- Hf3PTe3 (space group P21/m): PBEsol bulk elastic modulus 66 GPa
- Ba2SrPd (space group Immm): PET-MAD-S 1.6 (machine-learned potential) bulk elastic modulus 17 GPa
- Mg<sub>2</sub>ZrAgAuGa<sub>2</sub> (space group P2/m, monoclinic): PET-MAD-S 1.6 (machine-learned potential) bulk elastic modulus 86 GPa
- Co<sub>3</sub>Pt<sub>3</sub>Ni<sub>2</sub> (space group Immm, orthorhombic): PET-OMat-S (machine-learned potential) bulk elastic modulus 157 GPa